Calculated properties

amorphous InGaZnO4 quenched at 270 K/ps, O atom (bonded to 2 In, 1 Ga and 1 Zn; 3.48 Å from the defect) at an O vacancy (charge 0; the missing O was bonded to 1 In and 2 Ga; nearest metals Ga at 1.4 Å, Ga at 1.5 Å, In at 2.3 Å, In at 3.3 Å and In at 3.7 Å) / HSE06 on r2SCAN geometries (remark: such values missed their lab check; a learned potential made the glass; includes a lasting rearrangement of the glass) / oxygen-17 quadrupolar coupling C_Q -2.59 MHz
amorphous MoN with an Mo vacancy, mean over sites / PBEsol on r2SCAN geometries (remark: not checked against measurements; a learned potential made the glass; sites were chosen for an easy hop of the host's atom) / E_f (vs. bulk Mo) 2.02 eV
amorphous HfO2 with 6.7 OH per nm², reaction O-H* + MoCl5 → O-MoCl4* + HCl at a full inhibitor layer of 3-hexyne (bound by hexyne + H* → C6H11*; 2.5 per nm²), 1.19 nm² cell / r2SCAN+rVV10 (remark: not checked against measurements; an unconfirmed saddle; one patch of a glass that a learned potential made) / apparent activation energy relative to the separated reactants -0.25 eV / ΔETS = ETS(with inhibitor) − ETS(without inhibitor), best site on each surface 1.70 eV
gaseous ReF⁻, sextet, anion of: rhenium monofluoride / ωB97X-D3(BJ) / net Hirshfeld charge on the Re atom -0.58 e / net Hirshfeld charge on the F atom -0.42 e / Hirshfeld spin population on the Re atom 4.85 / Hirshfeld spin population on the F atom 0.15
the reaction Si3H8* + Cl* → SiH3SiH2SiH2* + HCl* on Mo/Si-terminated tetragonal MoSi2(110) / RPBE//rev-vdW-DF2 (remark: an adsorbate has partly split) / activation barrier with respect to the separately adsorbed reactants 1.15 eV
the reaction CHCHCHC(CH)CHC* + O* → CCHCHC(CH)CHC* + OH* on Rh(111) / rev-vdW-DF2 (remark: this method missed its lab check) / activation barrier with respect to the separately adsorbed reactants 1.46 eV
HfZrO4 (#4), Ge substitutional on Zr (Ge_{Zr}), an ordered alloy / G0W0@r2SCAN + r2SCAN relaxation energies (remark: the host's gap may be too narrow; the carriers probably lie mostly on the host's atoms; not converged with the cell's size; not checked against measurements) / transition level ε(2-/0) measured from the VBM 3.96 eV
the reaction W(OH)* + H* → W* + H2O* on W(110) / harmonic transition-state theory on r2SCAN+rVV10//rev-vdW-DF2 (remark: the same calculation in rev-vdW-DF2 missed its lab check on barriers; the saddle is only one stage's, and another may be higher; DFT didn't follow the whole path) / 200 °C forward rate constant per site at unit coverages, log10(k/s⁻¹) -10.5 / 300 °C forward rate constant per site at unit coverages, log10(k/s⁻¹) -6.2 / 400 °C forward rate constant per site at unit coverages, log10(k/s⁻¹) -3.2 / 300 °C reverse rate constant per site at unit coverages, log10(k/s⁻¹) 9.1
gaseous BH2(OH2), name: aquadihydridoboron / ωB97X-D3(BJ) (remark: the neutral has a lower form) / zero-point vibrational energy (ZPVE) 1.213 eV / ω_min (harmonic) 209 cm^-1 / ω_max (harmonic) 3887 cm^-1
SiH2I2 adsorption complex on clean Ru(0001), coverage 0.99 per nm², reacted: split into Si (on Ru), 2 × H (on Ru) and 2 × I (on Ru), 2 Si-H and 2 I-Si bonds opened / rev-vdW-DF2 (remark: the same calculation in r2SCAN+rVV10 missed its lab check) / reaction energy for chemisorption from the gas, with reaction at the surface (negative = exothermic) -5.82 eV
reaction N2H4* + F* → NH2NH* + HF* on the Mo(111) surface / RPBE//rev-vdW-DF2 (remark: a lower minimum lies just before the saddle) / activation barrier with respect to the separately adsorbed reactants 0.73 eV
Li and Nb co-doped wurtzite GaN (4.17% and 4.17% of cation sites, respectively), stress-free, one quasi-random Ga44Li2Nb2N48 cell, single domain / HSE06 hybrid DFT (remark: the same calculation in r2SCAN+rVV10 missed its lab check) / piezoelectric charge constant d33 3.1 pm/V / piezoelectric charge constant d31 -1.5 pm/V / piezoelectric charge constant d15 -2.8 pm/V / d33,f of a substrate-clamped film along the c axis 2.36 pm/V
interstitial hydrogen in amorphous indium gallium zinc oxide (In:Ga:Zn = 4:2:3) / r2SCAN meta-GGA (remark: a learned potential made the glass; not checked against measurements; the RPA puts such levels lower in energy; some of its traps are shallow in r2SCAN, and may ionise in a larger cell) / standard deviation among sites of the thermodynamic charge transition level (+1/-1) 0.19 eV / standard deviation over sites of the transition level ε(+1/-1), including any exothermic hop at each charge 0.18 eV
gas-phase reaction Ga(NH2)(NMe2)2 → Ga(NMe2)2 + NH2 / r2SCAN-D4//PBE0-D3(BJ) (remark: not checked against measurements) / enthalpy of bond dissociation at 298 K 340.6 kJ mol⁻¹
gas-phase dissociative ionization e⁻ + GeCl2(NMe2) → GeCl2 + NMe2⁺ + 2 e⁻ / ωB97M-V//ωB97X-D3(BJ) (remark: not checked against measurements; a ground state's spin is unsure; the ion is taken intact, though it has a lower isomer) / thermochemical threshold at 0 K 9.97 eV
oxygen vacancy in amorphous indium–gallium–zinc oxide (In:Ga:Zn atomic ratio 1:1:2), 162-atom sample no. 5 / r2SCAN + transition-state theory (remark: a learned potential made the glass; not checked against measurements) / diffusion activation energy of the defect (charge state +2, 100–400 °C) 1.21 eV / log10 of the Arrhenius prefactor of the diffusivity in cm²/s for charge +2 between 100 and 400 °C -1.8
α-cristobalite SiO2(101) with 4.9 single silanols per nm², Mo atom (in C10H24MoN3; bonded to 3 N, and to O of the surface) of the adsorbed product of the step O-H* + Mo(NtBu)2(NMe2)2 → O-Mo(NtBu)2(NMe2)* + HNMe2, coverage 0.61 per nm² / PBEsol ΔSCF on r2SCAN+rVV10 geometries (remark: its lab check passed, but had no case like this; its calibration, in a metal, may not carry over; the product may have lower forms; less sure for a transition metal in a compound) / Mo 3d5/2 binding energy (referenced to the vacuum level of the adsorbate-free surface, calibrated to one measured line) 235.76 eV
the reaction SiCH3* → CH3* + Si* on Co/Si-terminated CoSi(100) / optB88-vdW//rev-vdW-DF2 (remark: the same calculation in rev-vdW-DF2 missed its lab check) / reaction barrier measured from the adsorbed reactant 0.88 eV
Sn-doped monoclinic HfO2 (P21/c) with 25% of cation sites substituted, stress-free, one quasi-random Hf24Sn8O64 cell / r2SCAN+rVV10 (remark: not checked against measurements) / polycrystalline bulk modulus in the Hill approximation 207 GPa / VRH shear modulus 82 GPa
the reaction AlH(CH3)2* + CuCl* → AlH(CH3)2Cl* + Cu* on Al-terminated θ-CuAl2(001) / harmonic transition-state theory on r2SCAN+rVV10//rev-vdW-DF2 (remark: the same calculation in rev-vdW-DF2 missed its lab check on barriers; an adsorbate has partly split; the surface itself rearranges; no saddle, as the path falls straight to the products) / 300 °C reverse rate constant per site at unit coverages, log10(k/s⁻¹) 9.3
the transition state of the gas-phase reaction MoO2Br2 + SiH(OSiH3)3 → MoH(O)(OSi(OSiH3)3)Br2, singlet path; second reactant: a molecular model of a hydride; surface modeled: silica / ωB97X-D3(BJ) / breaking silicon–hydrogen bond distance 1.69 Å / Mayer bond order (MBO) of the Si–H bond being broken 0.36 / length of the forming Mo–H bond 1.78 Å / Mayer bond index for the forming Mo-H bond 0.54 / length of the forming Si–O bond 1.97 Å / Mayer bond index for the forming Si-O bond 0.53
alpha-AlF3 (R-3c), As on F's site, with the pure elements as reservoirs / rev-vdW-DF2 with HSE06 band edges (remark: not converged with the cell's size; not checked against measurements) / defect formation energy at mid-gap 9.28 eV / favored charge state for the Fermi level at the gap center 1 e
dissociation of adsorbed MoOCl into MoO* and Cl* on Si-terminated Mo5Si3(110) / harmonic transition-state theory on rev-vdW-DF2 (remark: this method missed its lab check on barriers; no saddle, and the path may rise further) / log10 k_fwd (s⁻¹) at 200 °C 10.5 / log10 k_fwd (s⁻¹) at 300 °C 10.9 / log10 k_fwd (s⁻¹) at 400 °C 11.1 / 300 °C reverse rate constant per site at unit coverages, log10(k/s⁻¹) 11.3
rutile-type TiO2 with 2 substitutional Al on the Ti sublattice and 1 vacancy on the O sublattice per 8-formula-unit cell, lowest arrangement found, (110) film at 0% biaxial strain, space group Cm, the ideal rutile cell's axes a ≤ b, single domain at 0 K and fixed strain / r2SCAN+rVV10 with PBEsol's Born charges and ε∞ (remark: this method missed its lab check; undoped rutile TiO2 comes out much too soft) / orientationally averaged static dielectric constant 42.0 / zero-frequency dielectric constant for E ⊥ film plane 30.7 / static εr (E ∥ a) 29.4 / static dielectric tensor component εbb 29.4 / static dielectric constant along c 67.2
clean TiN(100) vs. a-SiO2 with 4.1 OH/nm², initial uptake of (2,4-dimethylpentadienyl)(ethylcyclopentadienyl)ruthenium after the inhibitor pyridine (100 Pa; a layer with a one-molecule gap in each cell wherever it stays), precursor at 10 Pa / transition-state theory on rev-vdW-DF2//r2SCAN+rVV10 (no better than guessing on published processes) (remark: this method missed its lab check on sticking probabilities; first steps on ideal surfaces, not a film's selectivity; one patch of a glass that a learned potential made; the limits are for a further step that takes 1 s or no time; the slab has a lower form; this approach missed its lab check on selectivity; uptake on SiO2 is rough; uptake on TiN(100) may be too low) / log₁₀ of uptake rate on TiN(100) over SiO2 (lower limit, 150 °C) -74.8 / upper end of the estimated range of log10 of the TiN(100)-to-SiO2 uptake rate ratio at 150 °C -65.4
Si–O bond cleavage in Si(OH)2F-OSi(OH)3 (SiO2 cluster model) by HO2⁻ in aqueous solution with the anion's O–O bond left intact, 3 further explicit waters, etchant at 1 mol/L, associative path / B3LYP-D4/C-PCM (remark: this method missed its lab check) / ΔG at 25 °C from the lower to the upper of the two points defining the ωB97M-V barrier 64.4 kJ mol⁻¹
polar orthorhombic (Pca21) ZrO2 with Zn on 3.12% of the cation sites and compensating vacancies on 1.56% of the O sites, stress-free, one quasi-random Zr31ZnO63 cell, uniform polarization reversal with the polar and spacer layers swapping roles / r2SCAN+rVV10 / volume per cation site (TS) 34.04 Å^3 / calculated band-gap energy (at the transition state) 4.1 eV
gas-phase reaction SiF3(OiPr) → SiF3 + OiPr / a collision-limit estimate on PBE0-D3(BJ) (remark: not checked against measurements) / common logarithm of an upper bound on the high-pressure-limit rate constant in s⁻¹ at 200 °C -36.4 / common logarithm of an upper bound on the high-pressure-limit rate constant in s⁻¹ at 300 °C -26.7 / common logarithm of an upper bound on the high-pressure-limit rate constant in s⁻¹ at 400 °C -19.9
gaseous TiCpBr⁻, quartet, anion of: bromo(cyclopentadienyl)titanium / ωB97X-D3(BJ) (remark: a ground state's spin is unsure) / zero-point vibrational energy (ZPVE) 2.272 eV
hydroxylated monoclinic ZrO2(-111) facet bearing 4.5 bridging OH groups per square nanometer, reaction BuPO3H2 → O2P(OH)Bu* + H* (by O-H scission; BuPO3H2 = butylphosphonic acid), 1.33 nm² cell / r2SCAN+rVV10 / dTS(H–O) of the bond formed in the reaction 1.22 Å / dTS(O–Zr) of the bond formed in the reaction 2.12 Å / dTS(O–H) of the bond cleaved in the reaction 1.19 Å / lower bound on ν_imag of the transition state 229 cm^-1
MgF2(110), reaction MgH* + F* + H2(g) → MgH2* + HF(g) at a top Mg atom (originally bonded to 5 F), 1.58 nm² cell / RPBE//r2SCAN+rVV10 (remark: not checked against measurements; a state may be metastable) / energy of reaction for ligand uptake 2.23 eV
the reaction RuCl(CO)3* → Ru(CO)3* + Cl* on Ru/Si-terminated CsCl-type RuSi(110) / optB88-vdW//rev-vdW-DF2 (remark: the same calculation in rev-vdW-DF2 missed its lab check) / reaction barrier measured from the adsorbed reactant 0.58 eV